DFT results

At the r2SCAN level, hexagonal Rh1 Sb1 Y1 (No. 186) shows a mean atomic volume of 21.6 Å³/atom.

At the r2SCAN level, monoclinic Ga4 O8 Pd1 (No. 12) shows a mean atomic volume of 11.2 Å³/atom.

According to r2SCAN+rVV10, monoclinic Br6 Po1 Ru1 (No. 5) has a mean atomic volume of 30.7 Å³/atom.

According to r2SCAN, rhombohedral Er2 Mn3 Si1 (No. 166) has a mean atomic volume of 18.3 Å³/atom.

At the r2SCAN+rVV10 level, trigonal Bi2 Cr1 S4 (No. 143) shows a mean atomic volume of 23.6 Å³/atom.

According to r2SCAN, tetragonal C1 In1 Ti1 (No. 129) has a mean atomic volume of 15.4 Å³/atom.

At the r2SCAN+rVV10 level, TbInZrS5 (P-1) shows a mean atomic volume of 24.4 Å³/atom.

At the r2SCAN level, rhombohedral Ge5 Si1 Sn1 (No. 166) shows a mean atomic volume of 24.1 Å³/atom.

According to r2SCAN+rVV10, monoclinic ordered MgTe0.8S0.2 (No. 11) has a mean atomic volume of 24.4 Å³/atom.

At the r2SCAN+rVV10 level, monoclinic Fe2 Mg2 Se5 (No. 11) shows a mean atomic volume of 22.3 Å³/atom.

According to r2SCAN+rVV10, LiHgInSb2 (R3m) has a mean atomic volume of 28.7 Å³/atom.

At the r2SCAN+rVV10 level, YPd3Bi3 (P63mc) shows a mean atomic volume of 23.1 Å³/atom.

According to r2SCAN+U, rhombohedral Mn1 O6 Y3 (No. 148) has a mean atomic volume of 13.8 Å³/atom.

According to r2SCAN+rVV10, LaYIrO5 (P21) has a mean atomic volume of 12.3 Å³/atom.

According to r2SCAN, monoclinic Ca2 Nb1 O6 Sc1 (No. 14) has a mean atomic volume of 12.2 Å³/atom.

At the r2SCAN+rVV10 level, triclinic Bi2 O4 Sn1 (No. 2) shows a mean atomic volume of 17.3 Å³/atom.